Calculated properties

r2SCAN gives an O atom (bonded to 4 In; 3.40 Å from the defect) at interstitial H (charge +1; as a hydroxyl; nearest metals In at 2.6 Å, In at 2.7 Å, In at 2.7 Å, In at 2.8 Å and In at 2.9 Å) in amorphous InZnO_x (In/Zn = 1/1) (remark: not checked against measurements; a learned potential made the glass; without the cell's charged background, about 0.2 eV higher per unit of positive charge; with the core hole its sign may differ) an O 1s binding energy shift without final-state effects, relative to the O average in the defect-free film of 0.45 eV and a change in the atom's initial-state O 1s binding energy on introducing the defect of 0.20 eV. r2SCAN gives an O atom (bonded to 1 Ga and 2 Zn; 3.75 Å from the defect) at interstitial H (charge +1; as a hydroxyl; nearest metals Zn at 2.4 Å, Zn at 2.5 Å, Zn at 2.5 Å, Zn at 2.6 Å and Zn at 2.6 Å) in amorphous GaZnO_x (Ga/Zn = 1/5) (remark: not checked against measurements; a learned potential made the glass; without the cell's charged background, about 0.2 eV higher per unit of positive charge; with the core hole its sign may differ) an O 1s binding energy shift without final-state effects, relative to the O average in the defect-free film of -0.53 eV and a change in the atom's initial-state O 1s binding energy on introducing the defect of 0.04 eV.